- rearranged form of amorphous SiO2 with OH, after adsorbing 4.1 HCl per nm², removal of one surface atom as H2O(g), 1.45 nm² cell: HSE06//r2SCAN+rVV10 (remark: not checked against measurements; a rebuilt layer, which a real surface needn't reach; an upper bound; one patch of a glass that a learned potential made) E_removal (easiest site found, any ligands from the surface) 0.77 eV
- 4H-SiC (P63mc), Mg_Si-C_i, 4H polytype, charge -2, Cs symmetry, local vibrational mode: the highest of 3, mainly a stretch of C-C: DFT-r2SCAN fractional contribution of the defect's carbon atom to the kinetic energy of the mode 0.49, fraction of the mode's kinetic energy on one C atom 1.33 Å from the defect C atom 0.49, vibration angle of the defect's C atom with respect to the c-axis 82 °
- the aqueous cleavage of the Sn-O bond of Sn(OH)3-OGa(OH)2(H2O) (a cluster model of an oxide of In, Ga, Zn or Sn, such as IGZO or ITO) by HF with H3O⁺, 3 further explicit waters, etchant at 1 mol/L, its parts already together, a path on which the metal first binds the new group: B3LYP-D4/C-PCM (remark: this method missed its lab check; the metal has fewer neighbors than in many solids, so may react far more easily than its film; the metal may hold too few waters; ωB97M-V's barriers on metals are below measured ones; forms with a further bridge, which can be much lower, were left out) Gibbs free energy increase at 25 °C between the two points that define the ωB97M-V barrier 48.6 kJ mol⁻¹
- antipolar HfO2 (orthorhombic, Pbca, No. 61) with cation-site occupancies of 6.25% Gd and 3.12% Ti and a compensating O-site vacancy fraction of 1.56%, stress-free, one quasi-random Hf29Gd2TiO63 cell: HSE06 on r2SCAN+rVV10 geometries (remark: not checked against measurements; 4f levels left out) calculated bandgap (counting any defect levels) 4.89 eV